Relaxed structures from a DFT study of AlCl3 adsorbed on Al/Ni-terminated NiAl(110) precovered with 2.4 acac per nm²

They can include metastable forms and reference structures, such as a clean host or a free molecule. Learned potentials proposed many of the starting structures, and made any amorphous part.

A slab (Al57C20Cl3H28Ni56O8), relaxed in rev-vdW-DF2 with the first 56 atoms held:
172
Lattice="14.112 0 0 -4.704 11.6418 0 0 0 25" pbc="T T F"
Ni 0 0 6
Ni 7.056 0 6
Al 4.704 0.832 6
Al 11.76 0.832 6
Ni 2.352 1.663 6
Ni 9.408 1.663 6
Al 0 2.495 6
Al 7.056 2.495 6
Ni 4.704 3.326 6
Ni 11.76 3.326 6
Al 2.352 4.158 6
Al 9.408 4.158 6
Ni 0 4.989 6
Ni 7.056 4.989 6
Al -2.352 5.821 6
Al 4.704 5.821 6
Ni 2.352 6.652 6
Ni 9.408 6.652 6
Al 0 7.484 6
Al 7.056 7.484 6
Ni -2.352 8.316 6
Ni 4.704 8.316 6
Al 2.352 9.147 6
Al 9.408 9.147 6
Ni 0 9.979 6
Ni 7.056 9.979 6
Al -2.352 10.81 6
Al 4.704 10.81 6
Ni 3.528 0 8.037
Ni 10.584 0 8.037
Al 1.176 0.832 8.037
Al 8.232 0.832 8.037
Ni 5.88 1.663 8.037
Ni 12.936 1.663 8.037
Al 3.528 2.495 8.037
Al 10.584 2.495 8.037
Ni 1.176 3.326 8.037
Ni 8.232 3.326 8.037
Al -1.176 4.158 8.037
Al 5.88 4.158 8.037
Ni 3.528 4.989 8.037
Ni 10.584 4.989 8.037
Al 1.176 5.821 8.037
Al 8.232 5.821 8.037
Ni -1.176 6.652 8.037
Ni 5.88 6.652 8.037
Al 3.528 7.484 8.037
Al 10.584 7.484 8.037
Ni 1.176 8.316 8.037
Ni 8.232 8.316 8.037
Al -1.176 9.147 8.037
Al 5.88 9.147 8.037
Ni -3.528 9.979 8.037
Ni 3.528 9.979 8.037
Al 1.176 10.81 8.037
Al 8.232 10.81 8.037
Al 4.7 0.826 10.042
Al 0.002 2.491 10.043
Al 7.074 2.505 10.039
Ni 4.694 3.321 10.034
Ni 11.784 3.319 10.039
Al 9.42 4.142 10.01
Al 2.362 4.158 10.047
Ni 7.085 5.011 10.038
Al 4.717 5.823 10.014
Al 0.012 7.495 10.023
Al 7.048 7.483 10.034
Ni -2.361 8.311 10.027
Ni 4.691 8.318 10.015
Al 2.351 9.152 10.038
Ni 0.02 9.989 10.035
Al -2.347 10.808 10.011
Ni 0.008 0.007 10.086
Al 11.751 0.828 10.06
Ni 9.405 1.63 10.095
Ni 2.343 1.65 10.11
Ni 0.005 4.995 10.113
Al 11.759 5.812 10.07
Ni 2.341 6.643 10.052
Ni 9.402 6.639 10.14
Al 9.411 9.146 10.065
Ni 7.066 10.011 10.067
Al 4.701 10.807 10.053
Ni 7.058 0.001 10.152
Ni 5.883 1.655 11.883
Ni 12.967 1.655 11.933
Ni 1.186 3.323 11.903
Ni 8.277 3.382 11.923
Ni 10.53 4.935 11.92
Ni 3.576 5.011 11.904
Ni 5.865 6.638 11.938
Ni -1.112 6.673 11.897
Ni 1.189 8.324 11.925
Ni 8.199 8.278 11.912
Ni -3.475 10.031 11.919
Ni 3.487 9.962 11.945
Ni -1.203 11.621 11.907
Ni 5.862 11.605 12.034
Al 5.911 4.151 12.111
Al -1.157 9.144 12.146
Al 5.859 9.11 12.114
Al 10.611 2.471 12.175
Al 3.535 7.483 12.154
Al 8.265 0.873 12.342
Al 3.564 2.497 12.331
Al 10.641 7.497 12.279
Al 8.246 10.79 12.274
Al -1.192 4.142 12.365
Al 1.224 5.817 12.396
Al 1.189 0.843 12.495
Al 8.211 5.817 12.503
Al 1.141 10.797 12.467
O 7.907 0.902 14.135
O 10.502 7.338 14.087
O 3.696 2.578 14.157
O -1.046 4.347 14.181
O 1.31 5.905 14.231
O 1.305 1.059 14.326
O 8.093 5.955 14.34
O 0.969 10.83 14.302
Al 5.877 11.171 14.367
Cl 8.072 10.373 14.662
H 7.487 3.585 14.772
H 4.112 5.052 15.04
C 7.345 1.513 15.122
H -3.018 9.737 15.099
C 3.214 3.148 15.207
H 10.68 4.856 15.171
C 10.2 7.829 15.237
Cl 4.742 9.467 15.192
C 1.094 1.827 15.342
C -1.322 4.99 15.259
C 0.775 6.369 15.305
H 1.574 8.333 15.332
H 13.093 1.794 15.371
H 8.967 2.877 15.428
C 8.036 6.613 15.445
C 0.766 11.524 15.368
C 7.874 2.852 15.508
H 5.93 6.768 15.59
H -1.331 11.315 15.558
H -1.949 8.478 15.731
C 6.234 0.98 15.782
C 1.99 2.812 15.786
C 4.058 4.237 15.787
C -0.461 5.948 15.821
C -2.98 8.862 15.776
H 5.085 3.867 15.919
C 11.482 4.661 15.907
C 9.048 7.454 15.931
Cl 10.599 0.952 16.018
C 1.558 7.446 15.994
C -0.187 1.634 16.076
H 11.442 3.584 16.134
H 2.609 7.141 16.108
C 6.771 6.462 16.233
C -0.433 11.127 16.173
H 13.826 0.592 16.413
H -0.398 10.048 16.38
H 7.559 3.148 16.517
H 6.62 5.405 16.497
H 5.894 1.501 16.677
H 1.696 3.373 16.672
H 3.671 4.628 16.737
H 11.297 5.244 16.817
H -0.782 6.407 16.756
H -3.23 9.179 16.797
H -0.291 2.316 16.929
H 8.868 7.937 16.89
H 1.142 7.725 16.97
H 4.19 0.041 17.115
H 6.768 7.074 17.143

A slab (Al57C20Cl3H28Ni56O8), relaxed in rev-vdW-DF2 with the first 56 atoms held:
172
Lattice="14.112 0 0 -4.704 11.6418 0 0 0 30" pbc="T T F"
Ni 0 0 6
Ni 7.056 0 6
Al 4.704 0.832 6
Al 11.76 0.832 6
Ni 2.352 1.663 6
Ni 9.408 1.663 6
Al 0 2.495 6
Al 7.056 2.495 6
Ni 4.704 3.326 6
Ni 11.76 3.326 6
Al 2.352 4.158 6
Al 9.408 4.158 6
Ni 0 4.989 6
Ni 7.056 4.989 6
Al -2.352 5.821 6
Al 4.704 5.821 6
Ni 2.352 6.652 6
Ni 9.408 6.652 6
Al 0 7.484 6
Al 7.056 7.484 6
Ni -2.352 8.316 6
Ni 4.704 8.316 6
Al 2.352 9.147 6
Al 9.408 9.147 6
Ni 0 9.979 6
Ni 7.056 9.979 6
Al -2.352 10.81 6
Al 4.704 10.81 6
Ni 3.528 0 8.037
Ni 10.584 0 8.037
Al 1.176 0.832 8.037
Al 8.232 0.832 8.037
Ni 5.88 1.663 8.037
Ni 12.936 1.663 8.037
Al 3.528 2.495 8.037
Al 10.584 2.495 8.037
Ni 1.176 3.326 8.037
Ni 8.232 3.326 8.037
Al -1.176 4.158 8.037
Al 5.88 4.158 8.037
Ni 3.528 4.989 8.037
Ni 10.584 4.989 8.037
Al 1.176 5.821 8.037
Al 8.232 5.821 8.037
Ni -1.176 6.652 8.037
Ni 5.88 6.652 8.037
Al 3.528 7.484 8.037
Al 10.584 7.484 8.037
Ni 1.176 8.316 8.037
Ni 8.232 8.316 8.037
Al -1.176 9.147 8.037
Al 5.88 9.147 8.037
Ni -3.528 9.979 8.037
Ni 3.528 9.979 8.037
Al 1.176 10.81 8.037
Al 8.232 10.81 8.037
Ni 2.368 1.678 10.031
Ni 9.422 1.678 10.029
Al 0.008 2.488 10.029
Al 7.063 2.489 10.029
Al 2.355 4.161 10.046
Al 9.411 4.16 10.046
Al -2.353 5.825 10.042
Al 4.703 5.824 10.043
Ni 2.352 6.653 9.991
Ni 9.407 6.653 9.991
Al 0.006 7.481 10.046
Al 7.061 7.481 10.044
Al 2.348 9.139 10.045
Al 9.403 9.139 10.046
Al -2.358 10.811 10.033
Al 4.696 10.811 10.034
Ni 2.336 11.623 10.038
Ni 9.393 11.622 10.038
Al 4.707 0.831 10.056
Al 11.763 0.831 10.057
Ni 4.71 3.329 10.145
Ni 11.766 3.329 10.145
Ni -0.023 4.97 10.073
Ni 7.035 4.973 10.06
Ni -2.33 8.329 10.058
Ni 4.726 8.33 10.059
Ni -0.003 9.975 10.145
Ni 7.051 9.975 10.147
Ni 5.912 1.672 11.917
Ni 12.973 1.671 11.917
Ni 1.176 3.315 11.924
Ni 8.229 3.316 11.923
Ni 3.535 4.993 11.928
Ni 10.592 4.995 11.926
Ni -1.17 6.65 11.928
Ni 5.887 6.652 11.928
Ni 1.18 8.308 11.942
Ni 8.233 8.304 11.941
Ni -3.531 9.969 11.923
Ni 3.52 9.969 11.925
Ni -1.191 11.626 11.912
Ni 5.863 11.625 11.913
Al 1.186 0.821 12.152
Al 8.24 0.823 12.151
Al 1.203 5.827 12.156
Al 8.256 5.826 12.153
Al 3.514 7.465 12.16
Al 10.569 7.465 12.16
Al 3.52 2.46 12.382
Al 10.574 2.455 12.371
Al -1.148 4.16 12.413
Al 5.91 4.164 12.411
Al -1.189 9.118 12.408
Al 5.864 9.119 12.416
Al 1.195 10.821 12.403
Al 8.253 10.819 12.396
O 3.619 2.61 14.223
O 10.74 2.651 14.205
O 8.133 10.837 14.242
O -1.091 4.314 14.261
O 5.911 4.256 14.264
O -1.237 9.186 14.255
O 5.812 9.193 14.265
O 1.07 10.847 14.25
H 8.261 3.429 14.876
H 6.029 1.686 15.134
H 13.102 1.682 15.122
H 1.165 3.265 15.085
H -3.68 9.885 15.126
H 3.376 9.922 15.129
C 3.274 3.329 15.231
C 10.351 3.4 15.178
H 6.009 6.784 15.163
C -1.568 9.935 15.248
C 5.49 9.957 15.25
C 7.547 11.393 15.243
C -1.697 4.814 15.281
C 5.308 4.792 15.268
H -0.94 6.791 15.262
C 0.474 11.393 15.25
C 8.967 3.153 15.686
C 11.149 4.411 15.734
C -0.778 10.985 15.738
C 6.289 11.004 15.732
C 1.942 3.009 15.833
C 4.062 4.367 15.754
C 5.909 0.891 15.893
C 12.996 0.883 15.88
H 8.822 2.077 15.866
C 6.011 5.955 15.898
C -2.898 9.634 15.869
C 4.156 9.676 15.875
H 1.867 1.924 15.999
C -0.973 5.936 15.964
H -0.099 0.55 16.137
H 0.074 5.648 16.149
H 7.068 5.706 16.076
H -2.989 8.553 16.055
H 4.056 8.6 16.081
H 6.923 0.562 16.172
H 8.73 3.724 16.594
H 3.669 4.891 16.625
H 10.744 4.939 16.599
H -1.162 11.524 16.605
H 5.911 11.554 16.594
H 5.391 1.296 16.771
H 12.497 1.285 16.77
H 1.748 3.551 16.768
H 5.539 6.289 16.83
H -3.077 10.192 16.796
H 3.984 10.254 16.793
H -1.451 6.246 16.902
Cl 10.551 2.176 18.813
Al 9.74 1.135 20.421
Cl 5.947 11.032 21.091
Cl 8.025 1.852 21.354
